Calculated properties

LAK predicts that Nb₆GeSb (No. 200) ((1+1) SL) (remark: doubtful: it includes the strain energy of another functional's geometry) has an E_f of -0.29 eV atom⁻¹.
PET-OMat-S (machine-learned potential) predicts that Ti₄NiPt (No. 129) ((2+2) SL) has an E_f of -0.49 eV atom⁻¹.
MS-B86bl predicts that NbIrSi (No. 216) has an E_f of -0.73 eV atom⁻¹.
r²SCAN gives BaSrZn4Bi4 (Pmmn) (2 + 2 superlattice) an E_f of -0.40 eV atom⁻¹.
PET-OMAD-S (machine-learned potential) gives CdZn5Se3S3 (R3) (2 + 2 superlattice) an E_f of -0.71 eV atom⁻¹.
r²SCAN+D3(BJ) predicts that ZrWSe4 (Cm) has an E_f of -0.91 eV atom⁻¹.
GGA-PBEsol predicts that LiMgYAg (Pmm2) (4 + 4 superlattice) has an E_f of -0.12 eV atom⁻¹.
r²SCAN predicts that ordered TiPdSi₀.₅Ge₀.₅ (No. 31) has an E_f of -0.81 eV atom⁻¹.
HSE gives HgCu2SbSe4 (I-42m) (remark: doubtful: it includes the strain energy of another functional's geometry) an E_f of -0.22 eV atom⁻¹.
DFT-LDA gives ZrNbFe (No. 123) ((1+1) SL) an E_f of -0.10 eV atom⁻¹.
r²SCAN predicts that Nb₃Ti₂Mo₂ (No. 166) has an E_f of -0.06 eV atom⁻¹.
SCAN gives ZrSnSi₂O₈ (No. 82) ((1+1) SL) (remark: doubtful: it includes the strain energy of another functional's geometry) an E_f of -2.88 eV atom⁻¹.
AM05 predicts that Ta₂W (No. 123) (remark: doubtful: it includes the strain energy of another functional's geometry) has an E_f of -0.06 eV atom⁻¹.
r²SCAN predicts that HfZr₂N (No. 36) has an E_f of -1.07 eV atom⁻¹.
DFT-LDA gives Nb2Ti2MoWCo2 (P4mm) (1 + 1 superlattice) (remark: doubtful: it includes the strain energy of another functional's geometry) an E_f of -0.15 eV atom⁻¹.
r²SCAN predicts that Co₄Mn₂GaSi (No. 129) ((2+2) SL) (remark: doubtful: it includes the strain energy of another functional's geometry) has an E_f of -0.39 eV atom⁻¹.
r²SCAN predicts that Zr₂Ti₂Ag (No. 65) ((1+1) SL) has an E_f of 0.02 eV atom⁻¹.
r²SCAN gives WNi4 (Immm) an E_f of 0.05 eV atom⁻¹.
GGA-PBEsol gives Co₂InS₂ (No. 139) an E_f of -0.36 eV atom⁻¹.
GGA-PBEsol predicts that cubic perovskite lanthanum aluminate has an E_f of -3.45 eV atom⁻¹. When LaAlO3 (perovskite, R-3c) is measured, the formation enthalpy is -3.7345 eV/atom (298 K).
r²SCAN gives Ti2GaC (R3m) an E_f of -0.85 eV atom⁻¹.
SevenNet-l3i5 (machine-learned potential) predicts that TiMoCu (No. 129) has an E_f of -0.18 eV atom⁻¹.
r²SCAN predicts that ordered Li₂Si₀.₅Ge₀.₅Te₃ (No. 25) ((1+1) SL) has an E_f of -0.61 eV atom⁻¹.
HSE predicts that Ba₃STeSe (No. 10) ((1+1) SL) has an E_f of -2.18 eV atom⁻¹.
r²SCAN predicts that ordered Hf₀.₅Ti₀.₅Nb₂ (No. 12) ((2+2) SL) has an E_f of 0.06 eV atom⁻¹.
GGA-PBEsol gives ordered Zr₀.₅Ti₀.₅Co₂ (No. 216) an E_f of -0.35 eV atom⁻¹.
GGA-PBEsol predicts that Cr₂Fe₄CoRu (No. 115) ((1+1) SL) (remark: doubtful) has an E_f of 0.10 eV atom⁻¹.
MS1 gives a 2D sheet of MgSnSi₂O₆ (remark: doubtful: it includes the strain energy of another functional's geometry) an E_f of -2.38 eV atom⁻¹.
GGA-PBEsol gives HfIrNiSi3 (R3m) an E_f of -0.65 eV atom⁻¹.
GGA-PBEsol predicts that YLuGe₂ (No. 51) ((1+1) SL) has an E_f of -0.91 eV atom⁻¹.
DFT-LDA gives ordered TaVGe₀.₅Si₀.₅ (No. 99) (remark: doubtful: it includes the strain energy of another functional's geometry) an E_f of -0.50 eV atom⁻¹.
vdW-DF2 gives SrLi₂O₂ (No. 141) an E_f of -2.44 eV atom⁻¹.